H_i near the a-HfO₂/a-In₂O₃ interface, 0.9 Å into the amorphous HfO2 from interface 2, bonded to 1 O at charge +1, bonded to 2 In at charge -1, Fermi level at the VBM of amorphous In2O3, against H2 molecules by HISS (remark: one site in one model; not checked against measurements) -> formation energy (charge -1) 4.92 eV